DFT results

formula	space group	case	method	remark	result
NiAl	Pm-3m	Ru on Ni's site	DFT (r2SCAN)	not checked against measurements	formation energy relative to that of Ru's most stable site (extreme Ni-rich limit, where a native defect costs no energy) 0.00 eV; formation energy relative to that of Ru's most stable site (extreme Al-rich limit, where a native defect costs no energy) 0.00 eV; formation energy relative to that of Ru's most stable site (chemical potentials midway between their two extremes) 0.00 eV
Al3Ti	I4/mmm	Ru on Al's site, the 2b Al site, D022 structure	DFT (r2SCAN)	not checked against measurements	formation energy relative to that of Ru's most stable site (extreme Al-rich limit, where a native defect costs no energy) 3.25 eV; formation energy relative to that of Ru's most stable site (extreme Ti-rich limit, where a native defect costs no energy) 0.66 eV; formation energy relative to that of Ru's most stable site (chemical potentials midway between their two extremes) 1.93 eV
tetragonal ZrAl$_{3}$	I4/mmm	Ru-on-Al substitution, 4c sublattice of Al, Strukturbericht D0_23	DFT (r2SCAN)	not checked against measurements	formation energy relative to that of Ru's most stable site (extreme Al-rich limit, where a native defect costs no energy) 1.74 eV; formation energy relative to that of Ru's most stable site (extreme Zr-rich limit, where a native defect costs no energy) 0.02 eV; formation energy relative to that of Ru's most stable site (chemical potentials midway between their two extremes) 0.02 eV
cubic AlRh	Pm$\bar{3}$m	Ru-on-Al substitution	DFT (PBEsol)	not checked against measurements; it's magnetic in only some functionals	formation energy relative to that of Ru's most stable site (extreme Rh-rich limit, where a native defect costs no energy) 1.29 eV; formation energy relative to that of Ru's most stable site (extreme Al-rich limit, where a native defect costs no energy) 4.97 eV; formation energy relative to that of Ru's most stable site (chemical potentials midway between their two extremes) 3.13 eV
monoclinic AlCu	C2/m	Ru-on-Al substitution, Al sublattice 4i, first neighbor Cu, first-neighbor distance 2.50 Å, cell choice β = 125°	RPBE	not checked against measurements	formation energy relative to that of Ru's most stable site (extreme Cu-rich limit, where a native defect costs no energy) 2.34 eV; formation energy relative to that of Ru's most stable site (extreme Al-rich limit, where a native defect costs no energy) 3.14 eV; formation energy relative to that of Ru's most stable site (chemical potentials midway between their two extremes) 2.74 eV
cubic CoSi$_{2}$	Fm$\bar{3}$m	Ru-on-Co substitution	DFT (PBEsol)	not checked against measurements	formation energy relative to that of Ru's most stable site (extreme Co-rich limit, where a native defect costs no energy) 0.59 eV; formation energy relative to that of Ru's most stable site (extreme Si-rich limit, where a native defect costs no energy) 0.00 eV; formation energy relative to that of Ru's most stable site (chemical potentials midway between their two extremes) 0.16 eV
Ni2Al3	P-3m1	interstitial Ru	DFT (r2SCAN)	not checked against measurements	formation energy relative to that of Ru's most stable site (extreme Ni-rich limit, where a native defect costs no energy) 0.00 eV; formation energy relative to that of Ru's most stable site (extreme Al-rich limit, where a native defect costs no energy) 0.12 eV; formation energy relative to that of Ru's most stable site (chemical potentials midway between their two extremes) 0.00 eV